DFT results

Crystal  System  Method  Remark  Energy of the transition state relative to the gas-phase reactant [eV]
the reaction HCOOH* → HCOO* + H* on Ir(211) precovered with 9.1 CO per nm²  1.09 nm² cell  optB88-vdW//rev-vdW-DF2  the same calculation in rev-vdW-DF2 missed its lab check on clean surfaces' barriers; any barrier to entering the layer is left out  -0.18
surface step (CH₃)₂NNH₂* → N(CH₃)₂* + NH₂* on Rh (111) precovered by 1.9 (Cp) per nm²  A = 1.57 nm²  rev-vdW-DF2  this method missed its lab check on clean surfaces' barriers; any barrier to entering the layer is left out  -0.95
bond-breaking step N₂H₄* → NH₂NH* + hydrogen adatom on molybdenum (110) with a preadsorbed C₆H₆ density of 1.1 nm⁻²  A = 1.75 nm²  RPBE//rev-vdW-DF2  any barrier to entering the layer is left out  -0.06
reaction Ru(CH2CHCHCH2)(PhEt)* → Ru(CH2CHCHCH2)* + PhEt* on Ru(10-15) precovered with 5.9 CO per nm²  1.69 nm² cell, PhEt: ethylbenzene  rev-vdW-DF2  this method missed its lab check on clean surfaces' barriers; any barrier to entering the layer is left out; the saddle is mainly another motion than the bond's breaking  -3.95